First-principles data

Formula	Space group	Functional	Magnetization M [μB/atom]
BaNi2TiO6	Ama2, No. 40	r2SCAN+U	0.0